DFT results

[r2SCAN+rVV10] NEt3 adsorbed on bare Cu(111), associative (non-dissociative) adsorption at 1.14 nm⁻² (remark: this method missed its lab check): E_ads (negative for stable adsorption) = -1.00 eV
[r²SCAN] NiSi (nickel monosilicide) (Pnma), unsupported (010) film with a thickness of 1.84 nm, made, 11-atomic-layer film with current flowing along [001] at 300 K (remark: not checked against measurements): ballistic conductance per unit width at E − E_F = -0.2 eV = 10.1 G₀/nm, ballistic conductance per unit width at E − E_F = -0.1 eV = 10.2 G₀/nm, ballistic conductance per unit width at E − E_F = +0.1 eV = 9.81 G₀/nm, ballistic conductance per unit width at E − E_F = +0.2 eV = 9.98 G₀/nm
[ωB97M-V/SMD//B3LYP-D4] the aqueous cleavage of the Ga-N bond of Ga(OH)2(H2O)-NHGa(OH)2(H2O) (a cluster model of GaN) by two HF, 3 further explicit waters, etchant at 1 mol/L, its parts already together, a path on which the metal first binds the new group (remark: this method missed its lab check; includes the metal's uptake of water; the metal may hold too few waters; forms with a further bridge, which can be much lower, were left out): Gibbs free energy of the reactant complex relative to the separated reactants at 25 °C = -23.6 kJ mol⁻¹, G(TS1) − G(separated reactants) for Ga–F bond formation with H transfer at 25 °C = -9.9 kJ mol⁻¹, ΔG for forming the first intermediate, with the bond unbroken and a new non-water ligand on the metal, from the separate reactants at 25 °C = -35.6 kJ mol⁻¹, ΔG‡(TS2) with respect to the separated reactants for Ga–F bond formation at 25 °C = -10.2 kJ mol⁻¹, G(INT2) − G(separated reactants) at 25 °C (bond intact, new non-aqua ligand on the metal) = -65.8 kJ mol⁻¹, Gibbs free energy of the product complex relative to the separated reactants at 25 °C = -71.8 kJ mol⁻¹
[B2GP-PLYP-D3(BJ)//ωB97X-D3(BJ)] the gas-phase dissociative ionization e⁻ + Hf(NH2)3(NMe2) → Hf(NH2)3⁺ + NMe2 + 2 e⁻ (remark: not checked against measurements): thermochemical onset at 0 K = 9.92 eV
[r2SCAN with HSE06 band edges] tetragonal barium titanium oxide (P4mm), Ga substituting for Ba (Ga_Ba), atoms exchanged with reservoirs of the pure elements (remark: the perfect host is probably unstable at 0 K; not checked against measurements): defect formation energy at mid-gap = 4.20 eV, ground-state defect charge for E_F − E_V = E_g/2 = 1 e
[HSE06 on r2SCAN geometries] amorphous In-Ga-Zn oxide (In:Ga:Zn = 2:1:2), Zn atom (neighbours O at 1.89, 2.00, 2.00 and 2.04 Å; H at 1.95 Å; nearest metal Zn at 2.96 Å; 1.95 Å from the defect) at interstitial H (charge 0; as H on metal; nearest metals Zn at 1.7 Å, Zn at 2.0 Å, In at 3.1 Å, Ga at 3.1 Å and Zn at 3.3 Å) (remark: a learned potential made the glass; the structure isn't a minimum in HSE06; the isotropic part lacks core polarization; this form is never the stable one in HSE06): isotropic HFCC of ⁶⁷Zn = -33.1 MHz, principal ⁶⁷Zn HFCC (smallest in magnitude) = -24.6 MHz, ⁶⁷Zn hyperfine coupling A_yy (intermediate-magnitude principal value) = -34.1 MHz, ⁶⁷Zn hyperfine principal value (largest in magnitude) = -40.5 MHz
[GGA-PBEsol] Ni (nickel) (Fm-3m), pure shear stress on the (001) plane in the [100] direction: linear-elastic shear modulus = 150 GPa
[transition-state theory on r2SCAN+rVV10] 2×1-reconstructed Si(100) with both atoms of each dimer terminated by one H apiece, reaction Si-H* + Ru(dmbd)(CO)3 → Si-Ru(CO)3(dmbd·H)* (Ru(dmbd)(CO)3 = tricarbonyl(2,3-dimethylbutadiene)ruthenium), 10 Pa gas pressure, 1.18 nm² cell (remark: this method missed its lab check on sticking probabilities; the saddle may be that of another motion): k_B T² d ln k/dT for the reaction from the adsorbed state at 250 °C = 1.44 eV, log₁₀ of the Arrhenius prefactor for the surface reaction starting from the adsorbed state, in s⁻¹, at 250 °C = 12.5, lg(k/s⁻¹) for the reaction starting from the adsorbed state, 250 °C = -1.4, decadic logarithm of the reverse reaction rate constant, k in s⁻¹, at 250 °C = 1.4, log10 of the site-normalized forward reaction rate in s⁻¹ at 250 °C, treating the reaction as irreversible = -10.8
[r2SCAN + SOC] LaRhIn (P-62m), r2SCAN structure: Fermi velocity averaged over the Fermi surface = 3.65 ×10⁵ m/s
[ωB97M-V//ωB97X-D3(BJ)] gas-phase dissociative ionization e⁻ + GaMe2(dmp) → GaMe2 + dmp⁺ (rearranged) + 2 e⁻, dmp: 3-dimethylaminopropyl (remark: not checked against measurements): thermochemical onset at 0 K = 8.77 eV
[B3LYP-D4/C-PCM with 12 explicit outer waters] [In(C5H7O2)(H2O)4]2+ in water, octahedral, singlet, ligand bound by 2 carbonyl O; ligand, in any protonation state: acetylacetonate: mean bond length from In to the ligand's carbonyl O = 2.162 Å, d_avg(In–OH₂) = 2.204 Å, H-bond count with outer waters (solute as donor) = 8, number of H-bonds accepted from outer-shell waters = 3
[ωB97M-V/SMD//B3LYP-D4] the aqueous oxidation of the Ge-Si bond of GeH(GeH3)(SiH3)-SiH3 (a cluster model of SiGe) by peracetic acid, 3 further explicit waters, etchant at 1 mol/L, one-step oxidation (remark: this method missed its lab check; ωB97M-V's barriers for Ge and SiGe are far above those from measured etch rates): gas-phase electronic component of the free-energy barrier at 25 °C = 93.7 kJ mol⁻¹, implicit solvation term in ΔG‡ (25 °C) = -40.0 kJ mol⁻¹, ΔZPE‡ at 25 °C = 1.2 kJ mol⁻¹, ΔH_therm contribution to ΔG‡(25 °C) = 0.1 kJ mol⁻¹, entropic contribution (−TΔS‡) to the Gibbs free energy of activation at 25 °C = 55.3 kJ mol⁻¹
[r2SCAN+rVV10] a free-standing (001) film of 6 cation layers cut from polar orthorhombic (Pca21) ZrO2, polar axis c, with 1 HF taken up on each face per 27 Å² cell, faces named by its polarization as cut (remark: not checked against measurements; the film left that phase as it relaxed, and what it became depends on the search): average M–(μ_2-OH) bond length at the P− surface = 2.19 Å, average Bader charge of OH coordinated to 2 cations on the negatively polarized surface = -0.69 e
[PBE0-D3(BJ)/SMD//B3LYP-D4] cleavage of the Ge–Si bond by aqueous F⁻ in the Ge(GeH3)2(OH)-SiH3 cluster model of SiGe, explicit solvation by 3 extra waters, 1 molar etchant, direct channel, not via an adduct (remark: this method missed its lab check): Gibbs free energy of the reactant complex relative to the separated reactants at 25 °C = 24.1 kJ mol⁻¹, ΔG(INT) relative to isolated reactants (bond cleaved, new group on central atom, T = 25 °C) = 136.3 kJ mol⁻¹, G(TS2) − G(separated reactants) for H transfer at 25 °C = 139.0 kJ mol⁻¹, Gibbs free energy of the product complex relative to the separated reactants at 25 °C = 53.6 kJ mol⁻¹
[LAK + Boltzmann transport with a constant mean free path] YBi2Cu2O4Se2 (I4/mmm), r2SCAN-relaxed structure (remark: the same calculation in r2SCAN missed its lab check; so anisotropic that a polycrystal's value can lie far from the mean; numerically unsure, as it hardly conducts in one direction): ordinary Hall effect (OHE) coefficient in a weak a-axis magnetic field at 295 K (negative for electrons) = -2.73 ×10⁻¹⁰ m³/C, weak-field ordinary Hall constant at 295 K for a c-axis field (positive if hole-like) = 10.4 ×10⁻¹⁰ m³/C, direction-averaged ordinary low-field Hall coefficient R_H at 295 K (negative for electrons) = 1.64 ×10⁻¹⁰ m³/C
[r²SCAN] monoclinic HfO2 (P21/c), Ti on Hf's site next to interstitial F, in its lowest form at each charge (remark: not checked against measurements): trace of the relaxation volume tensor for q = -2, E_F at the VBM = 2.8 Å³, trace of the relaxation volume tensor for q = -2, E_F at the CBM = 1.1 Å³